DFT results

LDA predicts that ZrTiI4 in #8 (remark: doubtful: it includes the strain energy of another functional's geometry) has a ΔE_f of -1.21 eV/atom.